1. Ba₂La₇As₃Se₆ (space group No. 139): r²SCAN theoretical E_g 0.00 eV
2. TbNiGa₄ intermetallic (space group No. 63), (010) slab, no spin: r²SCAN work function 4.30 eV
3. Hg₂InGa₂AlS₈ (space group No. 12): HSE06+D3 theoretical E_g 1.92 eV
4. ordered Sc₂Te₂.₅Se₀.₅ (space group No. 12): r2SCAN+rVV10 bulk modulus K 42 GPa
5. Al6CrO12 (space group R-3), (0001) surface: HSE06, as a correction to r2SCAN+rVV10 ionisation potential at the HSE06 level 8.51 eV, EA (HSE06, most stable surface) 6.48 eV
6. Li₃Mn₅Pt₄Sn₄ intermetallic (space group No. 215): r²SCAN magnetic moment 0.82 μB/atom
7. Pt₂FeAl intermetallic (space group No. 123): r²SCAN average volume per atom 14.1 Å^3/atom
8. HfTaN3 (space group R3c): HSE06 bulk modulus K at the HSE06 level 254 GPa, G_HSE06 101 GPa, E (HSE06) 267 GPa
9. BiSc5Te4 (space group Immm): r2SCAN+rVV10 shear elastic modulus 35 GPa, Young's modulus (Y) 89 GPa
10. Sr5O4 (space group I4/m): r²SCAN magnetic moment 0.00 μB/atom
11. Ag₂BeSnS₄ (silver beryllium tin sulfide) (space group No. 121), (110) slab: r²SCAN ionisation energy 5.97 eV
12. Pd₁₃Tl₂ intermetallic (space group No. 69): r²SCAN bulk modulus K 157 GPa
13. Ca₂Mg₂SeS₃ (space group No. 13): r²SCAN magnetic moment 0.00 μB/atom
14. AgRhO₃ (silver rhodium oxide) (space group No. 148): r²SCAN average volume per atom 12.2 Å^3/atom
15. Cs₃Hf₆Zr₄C₅O₁₀ (space group No. 63): r²SCAN magnetic moment 0.00 μB/atom
16. ZrSi2-type hafnium digermanide(021): r²SCAN work function 4.64 eV